rev-vdW-DF2 gives the reaction MoO(acac)2(OH)* → MoO2(acac)2* + H* on Mo(111) (acac: acetylacetonate) (remark: the barrier may be far too high, as the path may not begin at the reactant's lowest pose) an O-H bond length in the transition state (breaking bond) of 1.25 Å, an absolute value of the transition-state imaginary frequency, frozen slab of 1383 1/cm, a net QTAIM charge on the adsorbate in the transition state of -3.28 e and a zero-point energy contribution to the forward activation barrier of -0.18 eV.